Compound & Symmetry & Case & Theory & Variation of the optical absorption onset with polarisation [eV] & Absorption coefficient at 589 nm [per μm] & Maximum theoretical power conversion efficiency (PCE) of a solar absorber layer 500 nm thick [%] & IPA optical dielectric constant \\
\hline
SrCrO2 & #123 & gap: own, wavelength: 589, thickness: 500 & r2SCAN+U+rVV10 with independent particles and r2SCAN+U+rVV10's gap & 0.08 & 13.78 & 16.7 & 5.64 \\